According to r²SCAN+rVV10, C7H6N6O2 (P-1) has an effective electron mass at 12° to the [01−1] direction of 7.6 m_0, an effective electron mass at 14° to the [111] direction of 11 m_0 and an electron effective mass at 16° from the normal to the bc plane of 38 m_0.

According to r²SCAN+rVV10, TlHgScBr$_6$ (P312, No. 149) has an effective mass of conduction electrons within the a–b plane of 0.87 m_0 and an effective electron mass in the c direction of 7.8 m_0.

At the r²SCAN+rVV10 level, C$_7$H$_5$BrN$_2$ (P2$_1$/c, No. 14) shows an effective electron mass at 23° to the [10−1] direction of 3.0 m_0, an effective electron mass at 2° to the [101] direction of 4.3 m_0 and a m$_e$*[010] of 7.0 m_0.

According to DFT (r2SCAN), BaLa2BeO5 (P21/c) has an electron effective mass at 12° from the normal to the bc plane of 2.2 m_0, a m$_e$*[010] of 3.7 m_0 and an electron effective mass in a direction tilted 12 degrees from the c axis of 4.0 m_0.

According to r²SCAN+rVV10, RbSiH (P2$_1$/m, No. 11) has a m$_e$*[010] of 0.12 m_0, an effective mass of electrons at an angle of 9° to the normal of the ab plane of 0.71 m_0 and an electron effective mass m$_e$* at 9° from a of 2.0 m_0.

At the r²SCAN+rVV10 level, AgRe2O8 (P-1) shows an electron effective mass at 3° from the b axis of 6.2 m_0 and an effective mass of electrons at an angle of 4° to the normal of the ab plane of 39 m_0.

At the DFT (r2SCAN) level, RbCmW$_2$O$_8$ (C2/c, No. 15) shows an electron effective mass m$_e$* at 20° from a of 2.5 m_0, an effective mass of electrons at an angle of 20° to the normal of the ab plane of 3.3 m_0 and a m$_e$*[010] of 32 m_0.

At the DFT (r2SCAN) level, YHTe (P-6m2, No. 187) shows an effective mass of conduction electrons within the a–b plane of 0.53 m_0 and an effective electron mass in the c direction of 0.78 m_0.

According to r²SCAN+rVV10, BaAl$_2$Cl$_8$ (P2/c, No. 13) has an electron effective mass in a direction tilted 3 degrees from the c axis of 0.45 m_0, a m$_e$*[010] of 0.59 m_0 and an electron effective mass at 3° from the normal to the bc plane of 0.91 m_0.

At the r²SCAN+rVV10 level, C34H42Cl2N2 (P-1) shows an effective electron mass at 14° to the [10−1] direction of 6.4 m_0 and an effective electron mass at 17° to the [101] direction of 18 m_0.

According to r²SCAN+rVV10, C9H5N3S (P-1) has an effective mass of electrons at an angle of 13° to the normal of the ab plane of 2.2 m_0, an electron effective mass at 13° from the b axis of 7.3 m_0 and an electron effective mass at 20° from the normal to the bc plane of 16 m_0.

According to DFT (r2SCAN), CaAg$_2$GaF$_8$ (P2/m, No. 10) has a m$_e$*[010] of 4.8 m_0.

At the DFT (r2SCAN) level, TaSbO$_5$ (C2/c, No. 15) shows an electron effective mass at 4° from the normal to the bc plane of 0.50 m_0, an electron effective mass in a direction tilted 4 degrees from the c axis of 0.71 m_0 and a m$_e$*[010] of 1.2 m_0.

According to r²SCAN+rVV10, NaBiGe$_2$Cl$_8$ (P-1, No. 2) has an effective electron mass at 8° to the [1−10] direction of 0.46 m_0, an effective electron mass at 4° to the [11−1] direction of 2.8 m_0 and an effective electron mass at 5° to the [111] direction of 4.4 m_0.

At the r²SCAN+rVV10 level, C$_{18}$H$_{14}$N$_2$O$_4$ (P-1, No. 2) shows an effective electron mass at 7° to the [1−11] direction of 9.0 m_0, an effective electron mass at 19° to the [110] direction of 21 m_0 and an effective electron mass at 9° to the [011] direction of 35 m_0.

At the r²SCAN+rVV10 level, hexagonal P4O10 (R3c) shows an effective mass of conduction electrons within the a–b plane of 0.69 m_0 and an effective electron mass in the c direction of 0.66 m_0.

According to r²SCAN+rVV10, RbKAl$_2$Cl$_8$ (R-3, No. 148) has an effective mass of conduction electrons within the a–b plane of 0.43 m_0 and an effective electron mass in the c direction of 0.46 m_0.

At the r²SCAN+rVV10 level, In$_4$ICl$_3$ (Cmmm, No. 65) shows an electron effective mass along a of 0.26 m_0, a m$_e$*[010] of 0.36 m_0 and an effective electron mass in the c direction of 0.40 m_0.

At the r²SCAN+rVV10 level, Rb$_2$MnGeS$_4$ (Fddd, No. 70) shows an electron effective mass along a of 0.59 m_0, a m$_e$*[010] of 0.81 m_0 and an effective electron mass in the c direction of 1.2 m_0.

At the r²SCAN+rVV10 level, K$_2$PbI$_4$ (Cmmm, No. 65) shows an effective electron mass in the c direction of 0.27 m_0, an electron effective mass along a of 2.4 m_0 and a m$_e$*[010] of 3.3 m_0.

At the r²SCAN+rVV10 level, orthorhombic LiInSe$_2$ shows an effective electron mass in the c direction of 0.24 m_0, a m$_e$*[010] of 0.26 m_0 and an electron effective mass along a of 0.31 m_0.

According to r²SCAN+rVV10, MgSbSe$_2$Br (C2/m, No. 12) has a m$_e$*[010] of 0.16 m_0, an electron effective mass in a direction tilted 8 degrees from the c axis of 0.70 m_0 and an electron effective mass at 8° from the normal to the bc plane of 2.2 m_0.

At the r²SCAN+rVV10 level, NaZn$_2$InTe$_4$ (I-42m, No. 121) shows an effective mass of conduction electrons within the a–b plane of 0.15 m_0 and an effective electron mass in the c direction of 0.16 m_0.

According to r²SCAN+U, Cs$_2$Li$_3$FeO$_4$ (Ibam, No. 72) has a m$_e$*[010] of 23 m_0.